Calculated properties

Fe6Pt5Ni [Immm], neutral Pt vacancy (site 3 of 3), 36-atom cell, from the pure elements by PBEsol -> defect formation energy 2.53 eV
Ti2LaBa2O7 [I4/mmm, tetragonal], neutral barium vacancy (V_Ba), 24-atom simulation cell, with respect to the elemental phases by r2SCAN (remark: doubtful: it includes the strain energy of another functional's geometry) -> defect formation energy 2.05 eV
AgAl [I4mm], neutral Ag vacancy (site 4 of 4), 24-atom cell, Al-rich by PET-MAD-S 1.6 (machine-learned potential) -> defect formation energy 0.63 eV
In4GeS3 [I4/mmm], neutral In vacancy (next to 2 Ge and 4 S), 32-atom cell, from the pure elements by HSE06 (remark: doubtful: it includes the strain energy of another functional's geometry) -> defect formation energy 0.72 eV